Task: estimate the PET-OMAD-S (machine-learned potential) result for Cd8SSeTe6 in #25.
Answer: ΔE<sub>f</sub> -0.4 eV atom⁻¹

Q: What does r²SCAN+D3(BJ)-ATM give for Li<sub>2</sub>In<sub>2</sub>SeS<sub>3</sub> in C2, No. 5?
A: The ΔE<sub>f</sub> is -1.2 eV atom⁻¹.

Q: What does PBE give for Hf<sub>2</sub>TiMoSi<sub>4</sub> in Pmmm, No. 47?
A: The ΔE<sub>f</sub> is -0.4 eV atom⁻¹.

Q: What does PET-OMAD-S (machine-learned potential) give for TaTi<sub>2</sub>VSi<sub>4</sub> in Pmm2, No. 25 (remark: doubtful: it relaxed to a cell whose proportions differ from the given one's by over 8%)?
A: The ΔE<sub>f</sub> is -0.5 eV atom⁻¹.

Q: What does LDA give for Sr<sub>2</sub>HfTiO<sub>6</sub> in P4/mmm, No. 123 (remark: doubtful: it includes the strain energy of another functional's geometry)?
A: The ΔE<sub>f</sub> is -3.6 eV atom⁻¹.

Task: estimate the PBE result for Zr<sub>3</sub>TiO<sub>8</sub> in Amm2, No. 38.
Answer: ΔE<sub>f</sub> -3.3 eV atom⁻¹

Q: What does SevenNet-l3i5 (machine-learned potential) give for HfZr3S8 in P-43m?
A: The ΔE<sub>f</sub> is -1.3 eV atom⁻¹.

Q: What does PET-OMat-S (machine-learned potential) give for In<sub>3</sub>Ga<sub>2</sub>Al<sub>2</sub>P<sub>7</sub> in R3m, No. 160?
A: The ΔE<sub>f</sub> is -0.4 eV atom⁻¹.

Task: estimate the MACE-MPA-0 (machine-learned potential) result for MnPtNiGa in F-43m, No. 216.
Answer: ΔE<sub>f</sub> -0.4 eV atom⁻¹

Task: estimate the PBE result for IrCo2PtSi4 in Pm (remark: doubtful: it includes the strain energy of another functional's geometry).
Answer: ΔE<sub>f</sub> -0.6 eV atom⁻¹

Task: estimate the LDA result for FeCo<sub>2</sub>NiB<sub>2</sub> in Cm, No. 8 (remark: doubtful: it includes the strain energy of another functional's geometry).
Answer: ΔE<sub>f</sub> -0.3 eV atom⁻¹

Task: estimate the PBE+SOC result for HfZrCN in P3m1, No. 156 (remark: doubtful: it includes the strain energy of another functional's geometry).
Answer: ΔE<sub>f</sub> -1.2 eV atom⁻¹

Q: What does PET-OMat-S (machine-learned potential) give for KZnSb in P63mc?
A: The ΔE<sub>f</sub> is -0.3 eV atom⁻¹.

Task: estimate the PBE result for TiIr<sub>3</sub>O<sub>8</sub> in C2/m, No. 12.
Answer: ΔE<sub>f</sub> -1.4 eV atom⁻¹

Q: What does PBE give for BaPbZrHfO6 in Pmmm (remark: doubtful: it includes the strain energy of another functional's geometry)?
A: The ΔE<sub>f</sub> is -2.9 eV atom⁻¹.

Q: What does PBEsol give for tetragonal perovskite SRO in I4/mcm, No. 140 (remark: doubtful: it includes the strain energy of another functional's geometry)?
A: The ΔE<sub>f</sub> is -1.9 eV atom⁻¹.

Q: What does PBE give for inverse Heusler Mn<sub>2</sub>CoGe (remark: doubtful)?
A: The ΔE<sub>f</sub> is -0.2 eV atom⁻¹.

Task: estimate the rSCAN result for SnGe<sub>2</sub> in I4/mmm, No. 139 (remark: doubtful: it includes the strain energy of another functional's geometry).
Answer: ΔE<sub>f</sub> 0.4 eV atom⁻¹

Task: estimate the LDA result for Ge<sub>2</sub>SnC<sub>3</sub> in P3m1, No. 156.
Answer: ΔE<sub>f</sub> 0.7 eV atom⁻¹

Q: What does LDA give for Fe<sub>2</sub>CoAl in P4/mmm, No. 123 (remark: doubtful: it includes the strain energy of another functional's geometry)?
A: The ΔE<sub>f</sub> is -0.1 eV atom⁻¹.

Task: estimate the PBE+D3(BJ) result for Mg2GeHgO4 in R3m.
Answer: ΔE<sub>f</sub> -1.7 eV atom⁻¹

Task: estimate the r2SCAN result for HfZr<sub>3</sub>O<sub>8</sub> in C2/c, No. 15 (remark: doubtful: it includes the strain energy of another functional's geometry).
Answer: ΔE<sub>f</sub> -3.8 eV atom⁻¹

Task: estimate the PBEsol result for Pb<sub>2</sub>MnVO<sub>6</sub> in Pmm2, No. 25.
Answer: ΔE<sub>f</sub> -1.8 eV atom⁻¹

Q: What does LDA give for T-lanthanum cuprate in I4/mmm, No. 139 (remark: doubtful: it includes the strain energy of another functional's geometry)?
A: The ΔE<sub>f</sub> is -3.0 eV atom⁻¹.

Task: estimate the r2SCAN result for H<sub>2</sub>SiMoO<sub>6</sub> in R-3, No. 148.
Answer: ΔE<sub>f</sub> -1.6 eV atom⁻¹

Q: What does PBE give for YReRu<sub>2</sub>Si<sub>2</sub> in Cmmm, No. 65?
A: The ΔE<sub>f</sub> is -0.5 eV atom⁻¹.

Task: estimate the PET-OMat-S (machine-learned potential) result for TlCuTiN2 in P-4m2.
Answer: ΔE<sub>f</sub> -0.3 eV atom⁻¹

Task: estimate the PET-OMAD-S+D3(BJ) (machine-learned potential) result for Sb<sub>2</sub>As<sub>2</sub>Se<sub>3</sub>Te<sub>3</sub> in Pm, No. 6.
Answer: ΔE<sub>f</sub> -0.1 eV atom⁻¹

Q: What does PET-OMAD-S+D3(BJ) (machine-learned potential) give for InGaTe<sub>2</sub> in P-3m1, No. 164?
A: The ΔE<sub>f</sub> is -0.2 eV atom⁻¹.

Q: What does MS2 give for MgZn<sub>2</sub>Se<sub>3</sub> in P3m1, No. 156 (remark: doubtful: it includes the strain energy of another functional's geometry)?
A: The ΔE<sub>f</sub> is -0.9 eV atom⁻¹.

Task: estimate the PBE+D3(BJ) result for Ag<sub>3</sub>Cl<sub>2</sub>F in I4/mmm, No. 139 (remark: doubtful: it includes the strain energy of another functional's geometry).
Answer: ΔE<sub>f</sub> -0.6 eV atom⁻¹

Task: estimate the PET-MAD-S 1.6 (machine-learned potential) result for CsRbZrF<sub>6</sub> in P3m1, No. 156.
Answer: ΔE<sub>f</sub> -3.7 eV atom⁻¹